{"formula": "dissociation of adsorbed cyclo[CH2CH2CH2CH2CH] into cyclo[CH2CH2CH2CHCH]* and H* on Co/Si-terminated CoSi(100)", "xc": "r²SCAN+rVV10//rev-vdW-DF2", "remark": "not checked against measurements; the slab's lower magnetic state isn't used", "ΔE of reaction with adsorbates at infinite separation [eV]": 0.03}
{"formula": "the reaction cyclo[C(CH3)CH2CH2CHCH]* → MeCpH* + H* on Ru(0001)", "case": "MeCpH: 1-methylcyclopentadiene", "xc": "RPBE//rev-vdW-DF2", "remark": "not checked against measurements", "ΔE of reaction with adsorbates at infinite separation [eV]": -0.38}
{"formula": "cleavage of hydrogen from surface-bound CH2OH, with CHOH and H both staying adsorbed, on tetragonal WSi2(112) terminated by silicon", "xc": "RPBE//rev-vdW-DF2", "remark": "not checked against measurements; the surface itself rearranges", "ΔE of reaction with adsorbates at infinite separation [eV]": 0.30}
{"formula": "surface reaction Ni(CH2CHCH2)2(ads) + H(ads) → Ni(CH2CHCH2)(ads) + CH3CHCH2(ads) on Ni(111)", "xc": "r²SCAN+rVV10//rev-vdW-DF2", "remark": "this method puts whole depositions too far uphill", "ΔE of reaction with adsorbates at infinite separation [eV]": 0.20}
{"formula": "otherwise clean silicon (001)-(2×1) surface", "case": "reaction AsH2* → AsH* + H* (decomposition of an adsorbed fragment; the group's H moves to a surface Si atom that is bonded to its site, and its As atom bonds to a surface Si atom that is bonded to its site) at neighbouring atoms of two dimers in one row (Si-AsH2 and Si-H), surface supercell of 2.36 nm²", "xc": "HSE06-D3(BJ)//r²SCAN+rVV10", "remark": "not checked against measurements; the reference surface isn't in its lowest form", "reaction energy for forming the product at the most favourable site found [eV]": -1.33}
{"formula": "amorphous SiO2 with 4.1 OH per nm²", "case": "reaction O-H* + HfCp(NMe2)3 → O-Hf(C5H5)(NMe2)2* + HNMe2 (HfCp(NMe2)3 = (cyclopentadienyl)tris(dimethylamido)hafnium) at a full inhibitor layer of acetic acid (bound by AcOH + OH* → C2H3O2* + H2O; 3.4 per nm²), 1.45 nm² cell", "xc": "r²SCAN+rVV10", "remark": "not checked against measurements; one patch of a glass that a learned potential made; the slab has a lower form", "reaction energy with the products still adsorbed, referenced to the separated reactants [eV]": -0.30, "net reaction energy with reactants and products at infinite separation [eV]": -0.39}
{"formula": "Mo(110) clean surface", "case": "reaction WF5* → WF4* + F* (further dissociation; following WF6 → WF5* + F*; the grafted W is bonded to four Mo of the surface), surface supercell of 1.12 nm²", "xc": "r²SCAN+rVV10", "remark": "not checked against measurements", "E_rxn [eV]": -0.63}
{"formula": "surface reaction BF(ads) → B(ads) + F(ads) on Ir(211)", "xc": "RPBE//rev-vdW-DF2", "remark": "not checked against measurements", "ΔE of reaction with adsorbates at infinite separation [eV]": 0.98}
{"formula": "clean Cu(111) surface", "case": "reaction C4H10O3P* → C4H10O2P* + O* at a full inhibitor layer of butylphosphonic acid (bound by BuPO3H2 → PC4H10O3* + ½ H2; 5.4 per nm²), supercell area of 1.48 nm²", "xc": "optB88-vdW//r²SCAN+rVV10", "remark": "r2SCAN+rVV10 missed its lab check on layers' densities and losses; other bonds change too; the products may lie far above their lowest places", "energy of reaction to the adsorbed products [eV]": 2.11}
{"formula": "the reaction RhCp(CO)* → Rh(Cp)* + CO* on Rh(111)", "xc": "RPBE//rev-vdW-DF2", "remark": "this method puts whole depositions too far uphill", "ΔE of reaction with adsorbates at infinite separation [eV]": -0.66}
{"formula": "surface reaction Al(C2H5)2(ads) + TiCl4(ads) → Al(C2H5)2Cl(ads) + TiCl3(ads) on Al-terminated Al3Ti(110)", "xc": "optB88-vdW//rev-vdW-DF2", "remark": "this method puts whole depositions too far uphill", "ΔE of reaction with adsorbates at infinite separation [eV]": 0.37}
{"formula": "bare C54-TiSi2(001)", "case": "reaction HfCpCl3 → HfCl3* + C5H5* (HfCpCl3 = trichloro(cyclopentadienyl)hafnium), 1.57 nm² cell", "xc": "optB88-vdW//r²SCAN+rVV10", "remark": "not checked against measurements; other bonds change too; the slab has a lower form", "reaction energy with the products still adsorbed, referenced to the separated reactants [eV]": -2.94}
{"formula": "fragmentation CHCHCHC(a) → CHCHC(a) + CH(a) on (210)-oriented HfSi with silicon termination (axis convention b < c < a)", "xc": "r²SCAN+rVV10//rev-vdW-DF2", "remark": "not checked against measurements", "ΔE of reaction with adsorbates at infinite separation [eV]": 0.22}
{"formula": "bare W(110)", "case": "reaction Mo(CO)6 → Mo(CO)5* + CO* at a full inhibitor layer of butanal (bound by butanal → C4H7O* + ½ H2; 4.0 per nm²), less one molecule per cell,, 1.48 nm² cell", "xc": "optB88-vdW//r²SCAN+rVV10", "remark": "not checked against measurements", "reaction energy with the products still adsorbed, referenced to the separated reactants [eV]": -2.59}
{"formula": "fluorinated β-Ga2O3(010), with 11.6 F per nm²", "case": "ligand transfer F* + AlCl(CH3)2 → CH3* + AlFCl(CH3), which hands CH3 to a top Ga atom (originally bonded to 3 F and 2 O; already with 1 CH3 in place of as many F), 1.37 nm² cell", "xc": "r²SCAN+rVV10", "remark": "not checked against measurements; the ligand ends on another atom; the surface is metastable, as it has a lower form", "reaction energy ΔE = E(separated products) − E(separated reactants) [eV]": -1.25}
{"formula": "the reaction AlCpI* → Al(Cp)* + I* on Al/Sc-terminated Al3Sc(111)", "xc": "rev-vdW-DF2", "remark": "this method puts whole depositions too far uphill", "ΔE of reaction with adsorbates at infinite separation [eV]": -0.16}
{"formula": "surface reaction Ti(NH)Cl2_ads → Ti(NH)Cl_ads + Cl_ads on TiN(100), N/Ti termination", "xc": "r²SCAN+rVV10//rev-vdW-DF2", "remark": "this method puts whole depositions too far uphill", "ΔE of reaction with adsorbates at infinite separation [eV]": 0.87}
{"formula": "reaction NH* + O* → OH* + N* on Sc/Si-terminated ScSi(010) (axes c < a < b)", "xc": "RPBE//rev-vdW-DF2", "remark": "not checked against measurements; the program warned about an electronic state", "ΔE of reaction with adsorbates at infinite separation [eV]": 0.20}
{"formula": "amorphous hydrogenated silicon carbonitride (a-SiCN:H) containing 39 at.% hydrogen (Si36N22C28H54 model)", "case": "reaction Si-CH3 + HF → Si-F + CH4 of one molecule with one Si-CH3 bond, avg. over 3 typical bond sites", "xc": "r²SCAN on r²SCAN+rVV10 geometries", "remark": "the same calculation in r2SCAN+rVV10 missed its lab check on reaction energies; the glass is a bond-switching model", "E_products − E_reactants (free molecule and empty glass as reactants, byproduct removed to the gas phase) [eV]": -1.82}
{"formula": "bare AlN(10-10) surface", "case": "etch step *AlCl2 + Cl2(g) → *AlCl2-Cl + Cl (on 1 Al and 1 N) (Cl2 splitting its Cl-Cl bond; once the site has reacted with 2 Cl2), cell area 0.93 nm²", "xc": "ωB97M-V//r²SCAN+rVV10", "remark": "not checked against measurements; other bonds change too; the product is barely a minimum; the product isn't quite the equation's", "energy of the product relative to the separated reactants [eV]": -3.20}
{"formula": "reaction cyclo[CH2CH2CH2CHCH]* → cyclo[CH2CH2CHCHCH]* + H* on Mo/Si-terminated tetragonal MoSi2(110)", "xc": "r²SCAN+rVV10//rev-vdW-DF2", "remark": "not checked against measurements", "ΔE of reaction with adsorbates at infinite separation [eV]": 0.25}
{"formula": "amorphous Al2O3 surface with an OH density of 7.2 nm⁻²", "case": "reaction O-H* + Ru(tmm)(CO)3 → O-Ru(CO)3(tmm·H)* (Ru(tmm)(CO)3 = tricarbonyl(trimethylenemethane)ruthenium) at a full inhibitor layer of bis(dimethylamino)dimethylsilane (bound by SiMe2(NMe2)2 + H* → SiC4H12N* + C2H7N; 1.8 per nm²), less one molecule per cell,, supercell area of 1.11 nm²", "xc": "optB88-vdW//r²SCAN+rVV10", "remark": "not checked against measurements; one patch of a glass that a learned potential made; the slab has a lower form", "reaction energy with the products still adsorbed, referenced to the separated reactants [eV]": -0.28}
{"formula": "the reaction CH2* → CH* + H* on Si-terminated NbSi2(10-12)", "xc": "RPBE//rev-vdW-DF2", "remark": "not checked against measurements", "ΔE of reaction with adsorbates at infinite separation [eV]": -0.10}
{"formula": "the reaction Al(C2H5)3I* → Al(C2H5)3* + I* on Al-terminated Al3Ta(110)", "xc": "optB88-vdW//rev-vdW-DF2", "remark": "this method puts whole depositions too far uphill", "ΔE of reaction with adsorbates at infinite separation [eV]": -0.29}
{"formula": "Pt(CH2CHCH2)(CH2CHCH)* → Pt(CH2CHCH2)* + CH2CHCH* over the Si-terminated (011) facet of PtSi (b < a < c)", "xc": "r²SCAN+rVV10//rev-vdW-DF2", "remark": "this method puts whole depositions too far uphill", "ΔE of reaction with adsorbates at infinite separation [eV]": -0.26}
{"formula": "splitting of chemisorbed CH3N(CH3)CH2CHN(CH2)CH3 into adsorbed CH3N(CH3)CH2CHN(CH2)CH2 and a hydrogen adatom on Si-terminated NiSi2(111)", "xc": "optB88-vdW//rev-vdW-DF2", "remark": "not checked against measurements", "ΔE of reaction with adsorbates at infinite separation [eV]": -0.32}
{"formula": "reaction Ni(tmeda)Cl* → Ni(tmeda)* + Cl* on Ni/Si-terminated NiSi(111)", "case": "tmeda: tetramethylethylenediamine", "xc": "optB88-vdW//rev-vdW-DF2", "remark": "this method puts whole depositions too far uphill", "ΔE of reaction with adsorbates at infinite separation [eV]": -0.81}
{"formula": "Cu native-oxide surrogate, Cu2O(100) with 5.6 bridging OH per square nanometer", "case": "reaction Hf(OtBu)4 → Hf(OtBu)3* + OtBu* (with further changes of bonds; Hf(OtBu)4 = tetrakis(tert-butoxo)hafnium), supercell area of 1.43 nm²", "xc": "optB88-vdW//r²SCAN+rVV10", "remark": "not checked against measurements; other bonds change too", "energy of the adsorbed products relative to the separated reactants, with surface annealing [eV]": -1.47}
{"formula": "otherwise H-covered 4H-SiC(0001)", "case": "reaction SiH2Cl2(g) → SiHCl2* + H* (dissociative adsorption) at two neighbouring top atoms (bare Si and bare Si), surface supercell of 0.98 nm²", "xc": "r²SCAN+rVV10", "remark": "not checked against measurements; its electronic state is in doubt", "E(product) − E(separated reactants) [eV]": -2.79}
{"formula": "the reaction Mo((CH3)3CN)2(N(CH3)2)(NH3)* → Mo((CH3)3CN)2(HN(CH3)2)(NH2)* on Mo/N-terminated β-Mo2N(001)", "xc": "r²SCAN+rVV10//rev-vdW-DF2", "remark": "this method puts whole depositions too far uphill; the program warned about an electronic state", "ΔE of reaction with adsorbates at infinite separation [eV]": -0.13}
{"formula": "splitting of chemisorbed MoO2I2 into adsorbed MoOI2 and an oxygen adatom on Si-terminated Mo5Si3(110)", "xc": "r²SCAN+rVV10//rev-vdW-DF2", "remark": "this method puts whole depositions too far uphill", "ΔE of reaction with adsorbates at infinite separation [eV]": -1.23}
{"formula": "splitting of chemisorbed SiI4 into adsorbed SiI3 and an iodine adatom on Si-terminated CoSi2(111)", "xc": "optB88-vdW//rev-vdW-DF2", "remark": "not checked against measurements", "ΔE of reaction with adsorbates at infinite separation [eV]": -1.31}